Calculated properties

Task: estimate the rev-vdW-DF2 result for free-standing hexagonal BN monolayer with one N atom replaced by Hf (remark: the same atoms are lower as another defect; the conduction band edge is a weakly bound state; such values missed their lab check).
Answer: transition level below conduction band (+1/0) 3.81 eV and transition level below conduction band (0/-1) 1.30 eV

Q: What does PBE0-D3(BJ)//ωB97X-D3(BJ) give for an intermediate of the gas-phase oxidative addition Rh(EtCp)(CO) + CH4 → RhH(EtCp)(CH3)(CO) (singlet, with both the old and the new bonds) (remark: not checked against measurements)?
A: The enthalpy at 298 K relative to the separated reactants is -48.2 kJ/mol.

Q: What does rev-vdW-DF2 give for splitting of chemisorbed SiBrCl into adsorbed SiBr and a chlorine adatom on Si-terminated Mo5Si3(110) (remark: this method missed its lab check)?
A: The activation barrier from the adsorbed reactant is 0.76 eV.

Task: estimate the r²SCAN+rVV10 result for the etch step (*Ge)(*Si)(*SiH)GeH + H(g) → (*Si)(*SiH)GeH2 + *Ge• (H• breaking the Ge-Ge back bond) on dimerized Si0.5Ge0.5(100)-(2×1) with all dimer atoms singly capped by hydrogen (at a site with one Ge that starts bonded to H at 1.54, Si at 2.40, Si at 2.46 and Ge at 2.44 Å, whose 2.44 Å bond breaks, 1.22 nm² cell) (remark: one random arrangement of the alloy).
Answer: change in the cell's outward dipole (with the products adsorbed, from the surface before the step) -0.03 e Å

Task: estimate the transition-state theory on ωB97M-V//r²SCAN+rVV10 result for the ligand transfer F* + SiBr(CH3)3 → Br* + SiF(CH3)3, which hands Br to a top Si atom (originally bonded to 3 O and 1 F) on α-cristobalite SiO2(101), θ(F) = 4.9 nm⁻² (1.63 nm² supercell) (remark: r2SCAN+rVV10 missed its lab check on barriers).
Answer: log10 of the rate of crossing the barrier in s⁻¹ (from the gas at 1 Torr, per free site, 150 °C) -17.1, log10 of the rate of crossing the barrier in s⁻¹ (from the gas at 1 Torr, per free site, 250 °C) -13.7, log10 of the rate of crossing the barrier in s⁻¹ (from the gas at 1 Torr, per free site, 350 °C) -11.4, log10 of the rate constant of crossing the barrier in s⁻¹ (from the adsorbed state, 150 °C) -10.2, log10 of the rate constant of crossing the barrier in s⁻¹ (from the adsorbed state, 250 °C) -6.0 and log10 of the rate constant of crossing the barrier in s⁻¹ (from the adsorbed state, 350 °C) -3.1

Q: What does harmonic transition-state theory on optB88-vdW//rev-vdW-DF2 give for the elementary step *N2H4 → *NH2NH + *H on Ir(211) in the presence of 1.6 adsorbed MeCp per nm² (supercell area of 1.82 nm²) (remark: the same calculation in rev-vdW-DF2 missed its lab check on clean surfaces' barriers; any barrier to entering the layer is left out)?
A: The log10 of the reaction probability per collision from the gas (300 °C, if the layer doesn't block it) is 0.0.

Task: estimate the RPBE on rescaled PBEsol geometries result for the step along [-12-10] (that of faces tilted towards (0001)) on the (10-11) surface of Co (space group P63/mmc) (unreconstructed, terrace ending in a close pair of planes, one layer high, from the vicinal (10-12) surface with terraces 5.5 Å wide, lowest-energy edge termination in PBEsol, whose least coordinated atom is Co with 7 neighbours) (remark: such dipoles came out smaller than the few measured ones).
Answer: step dipole moment per period (positive if it lowers the work function) 0.125 D

Task: estimate the r²SCAN+rVV10//rev-vdW-DF2 result for the surface reaction Al(CH3)3I* → Al(CH3)3* + I* on aluminum-terminated D023-ZrAl3(110) (remark: the same calculation in rev-vdW-DF2 missed its lab check; an adsorbate has partly split; only an estimate, as no saddle converged).
Answer: activation barrier from the adsorbed reactant 0.15 eV

Q: What does HISS give for N on O's site near the interface of SiO2 on the polar faces of GaN (5.8 Å into the amorphous SiO2 from interface 1, the Ga face, (0001), of GaN against SiO2, at a site bonded to 2 Si) (remark: one site in one model; shallow levels aren't counted)?
A: The stable charge with the Fermi level at the VBM of GaN is 1 e and the stable charge with the Fermi level at the CBM of GaN is -1 e.

Task: estimate the HSE06 result for substitutional gold adjacent to a vanadium interstitial in c-elemental silicon (net spin moment: 2 μB for charge +2, 1 μB for charge +1) (remark: may be a broken-symmetry spin state; such values missed their lab check).
Answer: relaxation energy (charge +2, from the geometry of charge +1) 0.09 eV, Huang Rhys factor (charge +2, from the geometry of charge +1) 4.3, effective phonon energy (charge +2, along the +2/+1 configuration coordinate) 21 meV, relaxation energy (charge +1, from the geometry of charge +2) 0.09 eV, Huang Rhys factor (charge +1, from the geometry of charge +2) 4.3 and effective phonon energy (charge +1, along the +2/+1 configuration coordinate) 22 meV

Task: estimate the r2SCAN result for a Ge DB (Ge_2Si back-bonded) near SiO2/relaxed Si0.25Ge0.75(001) (0.5 Å into the Si0.25Ge0.75 from interface 2, total charge 0, reaction: Ge-H + HF → Ge-F + H2) (remark: one path at one site in one model; the products have a lower arrangement; only H's modes are counted; not checked against measurements).
Answer: zero-point correction to the forward barrier (with hydrogen) -0.126 eV, zero-point correction to the forward barrier (with deuterium) -0.089 eV, zero-point correction to the reverse barrier (with hydrogen) -0.050 eV, zero-point correction to the reverse barrier (with deuterium) -0.035 eV, zero-point correction to the reaction energy (with hydrogen) -0.076 eV and zero-point correction to the reaction energy (with deuterium) -0.054 eV

Q: What does PBEsol give for an ordered alloy with Cd on 1 of 8 In sites in InP (space group F-43m) (neutral In7CdP8 cell of symmetry F-43m, in shear on (111) along [11-2], other stresses relaxed)?
A: The true shear stress (at 42% shear strain) is 3.54 GPa.

Q: What does r2SCAN give for the polar o-phase of ZrO2 (Pca2₁) (0% biaxial strain relative to the polar phase's (101) plane, lowest-energy orientation for this phase) (remark: not checked against measurements)?
A: The shortest edge of the pseudocubic cell is 5.072 Å, the middle edge of the pseudocubic cell is 5.097 Å and the longest edge of the pseudocubic cell is 5.286 Å.

Q: What does r²SCAN-D4/SMD//B3LYP-D4 give for acid hydrolysis of the Zr–N bond by aqueous H3O⁺ in the Zr(OH)3-NH2 cluster model of an oxidized zirconium nitride surface (with 3 extra water molecules treated explicitly, 1 mol L⁻¹ etchant, via hydrolysis) (remark: this method missed its lab check; includes the metal's uptake of water; the metal may hold too few waters)?
A: The Gibbs energy of the transition state relative to the separated reactants (Zr-N breaks and H transfer, 25 °C) is -68.4 kJ/mol and the Gibbs energy of the product complex relative to the separated reactants (25 °C) is -128.5 kJ/mol.

Task: estimate the r2SCAN result for a silver dopant on a zinc site adjacent to a lithium interstitial in B4 zinc monoxide (charge 0, Cs symmetry, local vibrational mode: the 5th highest of 6, mostly of atoms other than the defect's Li, in a phonon gap) (remark: its lab check passed, but had no case like this).
Answer: isotope shift of the harmonic wavenumber (¹⁸O in place of ¹⁶O at an O 1.83 Å from the defect's Li) -9.8 cm-1

Task: estimate the PBEsol ΔSCF on r²SCAN+rVV10 geometries result for a Si atom (in SiH; bonded to H, and to 3 O of the surface) of the adsorbed product of the step O-H* + (O)2SiHCl* → (O)3SiH* + HCl (earlier: SiHCl3 binds at O-H and loses Cl as HCl, then the grafted group loses Cl as HCl to another O-H) on hydroxylated α-Al2O3 (0001) facet with bridge-bonded OH at a surface concentration of 15.3/nm² (surface concentration Γ = 0.73 nm⁻²) (remark: its lab check passed, but had no case like this; the product may have lower forms).
Answer: core-level Si 2p3/2 binding energy (from the vacuum level of the adsorbate-free surface, calibrated to one measured line) 105.59 eV

Q: What does LAK on r²SCAN geometries give for an H atom (of a hydroxyl; nearest O at 0.972 and 2.58 Å; its O has In at 2.16 Å (which has 5 O), In at 2.29 Å (6 O), In at 2.46 Å (6 O)) at interstitial H (charge +1; as a hydroxyl; nearest metals In at 2.7 Å, In at 2.7 Å, In at 2.7 Å, In at 3.2 Å and In at 3.2 Å) in amorphous oxide with a metal composition of In:Ga:Zn = 10:1:1 (remark: such values missed their lab check, which had only other elements; a learned potential made the glass; the structure isn't a minimum in HSE06)?
A: The quadrupole coupling C_Q of ²H is 0.286 MHz and the field-gradient asymmetry η is 0.02.

Q: What does BEEF-vdW on rev-vdW-DF2 geometries give for an ordered monolayer of the thiol C4H10S (R-SH → RS* + ½ H2, R = butyl) on Al(111) (clean surface) (remark: this kind of calculation missed its lab check)?
A: The packing density with the lowest energy per molecule (out of 3.63, 4.15 and 4.84) is 3.63 molecules/nm².

Q: What does r²SCAN+rVV10 give for the etch step (*As)(*Br)GaBr2 → the surface without it + GaBr3(g) (GaBr3 leaving; once the site has reacted with 3 Br2) on clean GaAs(110) surface (cell area 1.35 nm²) (remark: its k-points omit Γ, so the gap may be too wide)?
A: The highest occupied level of the slab (before the step, relative to vacuum) is -6.20 eV, the lowest unoccupied level of the slab (before the step, relative to vacuum) is -4.69 eV, the highest occupied level of the slab (after the step, with any gaseous product gone, relative to vacuum) is -5.72 eV and the lowest unoccupied level of the slab (after the step, with any gaseous product gone, relative to vacuum) is -4.20 eV.

Task: estimate the RPBE//rev-vdW-DF2 result for Si2H6 adsorbed on Si-terminated IrSi(011) (axes b < a < c) precovered with 4.4 PF3 per nm² (1.57 nm² cell) (remark: the same calculation in rev-vdW-DF2 missed its lab check on clean surfaces).
Answer: adsorption energy (negative if bound) 0.17 eV

Task: estimate the ωB97M-V//ωB97X-D3(BJ) result for the gas-phase dissociation MoO2H(iPr-amd)⁻ → MoO2(iPr-amd)⁻ + H (iPr-amd: N,N'-diisopropylacetamidinato) (remark: not checked against measurements).
Answer: dissociation energy at 0 K 2.30 eV

Task: estimate the r²SCAN on HSE06 geometries result for a phosphorus dopant on a silicon site in ZrSiO4 (zirconium(IV) silicate) (space group I41/amd) (charge -2, spin 1/2, about C1 symmetry, nucleus: Si with 4 O at 1.66 to 1.74 Å and 1 P at 2.45 Å, 2.45 Å from the atom with the most spin) (remark: this charge is never the stable one; the isotropic part lacks core polarization).
Answer: isotropic ²⁹Si hyperfine coupling a -39.4 MHz and axial ²⁹Si hyperfine coupling b (A∥ = a + 2b) -4.30 MHz

Task: estimate the RPBE on PBEsol geometries result for Mn on Ag's site at the 1/2⟨110⟩ edge dislocation in Ag (space group Fm-3m) (Burgers vector 1/2⟨110⟩, line along ⟨112⟩, glide plane (111), one defect per 9.9 Å of line) (remark: the same calculation in r2SCAN missed its lab check; only the best place tried, as it's hardly bound or is repelled).
Answer: binding energy to the dislocation (positive if they attract) 0.00 eV

Q: What does B3LYP-D4/C-PCM give for the aqueous cleavage of the Ga-O bond of [Ga(OH)3-OSi(OH)3]⁻ (a cluster model of a silicate of Ga) by OH⁻ (3 further explicit waters, etchant at 1 mol/L, hydrolysis) (remark: this method missed its lab check; continuum solvation is poor at so high a charge; the metal has fewer neighbors than in many solids, so may react far more easily than its film; the metal may hold too few waters; ωB97M-V's barriers on metals are below measured ones; forms with a further bridge, which can be much lower, were left out)?
A: The Gibbs energy rise at 25 °C (between the two points that set ωB97M-V's barrier) is 39.8 kJ/mol.

Task: estimate the r²SCAN+rVV10//rev-vdW-DF2 result for the reaction AlH(CH3)2* → Al(CH3)2* + H* on Al-terminated γ-TiAl(110) precovered with 3.7 CH3CH(CH3)O per nm² (supercell area of 1.37 nm²) (remark: the same calculation in rev-vdW-DF2 missed its lab check on clean surfaces' barriers; an adsorbed state may be short-lived; the layer rearranges into a higher form than its reference, and a lower one may exist; the search may have missed a lower arrangement of the layer; the barrier may be far too high, as the top wasn't joined to the reactant; no saddle, as the path falls straight to the products; the slab's lower magnetic state isn't used; further bonds break past the saddle).
Answer: energy of the proposed path's top above the adsorbed reactant 0.47 eV

Q: What does r²SCAN-D4/SMD//B3LYP-D4 give for Si(NH2)(OH)2-NH2 + HO2⁻ (O-O intact) in aqueous solution, Si-N bond cleavage (silicon nitride cluster model) (1 M etchant, 3 more waters treated explicitly, associative channel) (remark: this method missed its lab check; ωB97M-V's Si-N barriers are far below those from measured etch rates)?
A: The Gibbs energy barrier at 25 °C (largest rise from the reactants or any minimum reached first) is 26.4 kJ/mol and the log10 of the Eyring rate per bond in s⁻¹ (25 °C, 1 mol/L of etchant) is 8.2.

Q: What does r²SCAN+rVV10 give for the band of the O-H stretch of hydrogen-bonded OH bonded to two Zn (one mode per cell) at the reacting site after the step O-H* + O-ZnEt* → (O)2Zn* + C2H6 (earlier: ZnEt2 binds at O-H and loses Et as C2H6) on amorphous InGaZnO4 slab bearing 6.9 OH per square nanometer of surface (1.2 nm² surface cell) (remark: such values missed their lab check in r2SCAN+rVV10; one small patch, and a learned potential made the glass; the product may have lower forms; rough for a hydrogen-bonded group)?
A: The anharmonic wavenumber (Morse estimate) is 3466 cm-1.

Task: estimate the r2SCAN result for Be impurity in MoP (molybdenum monophosphide) (space group P-6m2) (Δμi ≤ 0 and vacancy E_f ≥ 0 as the only bounds on the rich limits, no limits from other compounds) (remark: not checked against measurements).
Answer: equilibrium activation energy of diffusion as an interstitial, from its most stable site (Mo-rich) 3.06 eV and equilibrium activation energy of diffusion as an interstitial, from its most stable site (P-rich) 2.08 eV

Q: What does DD-r²SCAN give for a vacancy of Ga next to interstitial F in wurtzite GaN (space group P63mc) (net spin 1 μB at charge +1 and 2 μB at charge 0) (remark: the spin is unsure; may be a broken-symmetry spin state; the same atoms are lower as another defect; other motions may carry the capture; such barriers missed their lab check, and real ones can be far lower)?
A: The Marcus capture barrier (electron capture at charge +1) is 1.10 eV.

Task: estimate the PBEsol at r²SCAN's lattice result for a carbon dopant on an oxygen site adjacent to a silicon dopant on a gallium site in monoclinic gallium sesquioxide (0 charge state, on 3-fold oxygen and 4-fold gallium sites, in C1 symmetry).
Answer: mean distance from Si to 3 O neighbours (for the defect's Si) 1.685 Å and bond length C-Si (at the defect) 1.778 Å

Q: What does PBEsol ΔSCF on HSE06 geometries give for an O atom (bonded to 2 Si at 1.61 to 1.62 Å with an angle of 156°; 4.1 Å from the defect's centre; 0.3 Å into the amorphous SiO2 from the interface) at a Si vacancy with added 3 H (charge +1; 3.3 Å into the Si from the interface) in a stack of SiO2/Si(001) stack (structure 3) (remark: atoms' shifts narrowly missed their lab check; one small model of the interface; a final state kept from drawing electrons into an empty level)?
A: The core-level O 1s binding-energy shift (relative to the mean line inside the amorphous SiO2 without the defect) is -0.78 eV, the initial-state part of the O 1s shift (relative to the mean line inside the amorphous SiO2 without the defect) is 0.10 eV and the final-state (screening) part of the O 1s shift (relative to the mean line inside the amorphous SiO2 without the defect) is -0.88 eV.

Q: What does TASK give for an O vacancy with added N near the interface of amorphous Al2O3 on amorphous InGaZn4O7 (1.9 Å into the amorphous Al2O3 from interface 1) (remark: one site in one model; a metastable level in HSE06; the defect moves or rebonds away from this site; includes a wider rearrangement of the stack; its depth differs with its charge; the same calculation in HSE06 missed its lab check)?
A: The transition level above valence band of amorphous InGaZn4O7 (+3/+2) is 1.02 eV.